## cubic Mo₃Al (Pm-3n, #223), one Ar atom captured by the Mo monovacancy, Ar with 6 Mo and 4 Al neighbors
r²SCAN results
shortest argon-molybdenum distance: 2.54 Å
shortest argon-aluminum distance: 2.64 Å
off-center displacement of Ar from the vacancy at the nearest ideal Mo site: 0.51 Å